Relaxed structures from a DFT study of these cases:
- solid Mn(C3HF4)(CO)5 (C3HF4 has SMILES FC(F)=[C-]C(F)F); molecular crystal
- gaseous Mn(C3HF4)(CO)5 (C3HF4 has SMILES FC(F)=[C-]C(F)F)

They can include metastable forms, forms that only their symmetry keeps from distorting, and reference structures, such as a clean host or a free molecule. Many lattices were held, and may come from another functional.

The crystal (Mn(C3HF4)(CO)5), relaxed in rev-vdW-DF2 with the lattice free:
{"group": "P2_1/c", "cell": {"a": 11.276, "b": 7.738, "c": 13.127, "beta": 116.72}, "sites": [["C", "4e", 0.049, 0.2256, 0.3344], ["C", "4e", 0.1353, 0.1636, 0.5493], ["C", "4e", 0.1549, 0.024, 0.9894], ["C", "4e", 0.2727, 0.023, 0.4339], ["C", "4e", 0.2812, 0.1257, 0.8788], ["C", "4e", 0.2829, 0.5129, 0.827], ["C", "4e", 0.3166, 0.6037, 0.0107], ["C", "4e", 0.3727, 0.2305, 0.0877], ["F", "4e", 0.1707, 0.0473, 0.231], ["F", "4e", 0.3214, 0.6006, 0.1145], ["F", "4e", 0.3657, 0.7421, 0.4983], ["F", "4e", 0.389, 0.0794, 0.3247], ["H", "4e", 0.296, 0.6491, 0.8105], ["Mn", "4e", 0.2074, 0.2342, 0.9628], ["O", "4e", 0.0519, 0.6996, 0.2433], ["O", "4e", 0.0878, 0.1056, 0.6032], ["O", "4e", 0.1211, 0.6101, 0.506], ["O", "4e", 0.3275, 0.0482, 0.8306], ["O", "4e", 0.4773, 0.2345, 0.1635]]}

A free molecule (8 C, 4 F, 1 H, 1 Mn and 5 O atoms), relaxed in rev-vdW-DF2:
19
pbc="F F F"
H -2.07 -2.222 -0.773
O -0.28 2.52 2.17
O 1.999 -1.161 1.933
O 2.001 -0.674 -2.339
O -1.182 2.16 -1.84
O 2.976 2.635 -0.277
F -2.517 -1.797 1.51
F -1.356 -0.242 2.493
F -0.105 -2.488 -1.146
F -1.336 -0.907 -2.109
C 0.067 1.779 1.356
C 1.532 -0.419 1.183
C 1.452 -0.203 -1.442
C -0.442 1.598 -1.157
C 2.091 1.892 -0.178
C -1.531 -0.893 1.33
C -0.84 -0.69 0.21
C -1.17 -1.607 -0.912
Mn 0.711 0.72 -0.011

A free molecule (8 C, 4 F, 1 H, 1 Mn and 5 O atoms), relaxed in rev-vdW-DF2:
19
pbc="F F F"
H 1.99 -2.383 -0.406
O -1.605 -0.56 -2.657
O -2.361 -1.043 1.543
O 0.002 2.527 2.198
O 1.65 2.033 -1.57
O -2.706 2.816 -0.795
F 2.159 -1.887 1.899
F 0.987 -0.222 2.663
F 1.563 -1.061 -1.865
F 0.088 -2.518 -1.064
C -1.19 -0.12 -1.676
C -1.734 -0.327 0.892
C -0.218 1.796 1.333
C 0.75 1.544 -1.041
C -1.905 2.018 -0.54
C 1.268 -0.932 1.558
C 0.749 -0.734 0.348
C 1.169 -1.71 -0.691
Mn -0.655 0.762 -0.131
